Simulation summary

Formula & Space group & Functional & Atomization energy per atom [eV atom⁻¹] \\
\hline
Cr$_5$Ge$_3$ & I4/mcm & r2SCAN & 3.65 \\
Cs$_2$CdGe$_3$S$_8$ & P2$_1$2$_1$2$_1$ & r2SCAN & 3.51 \\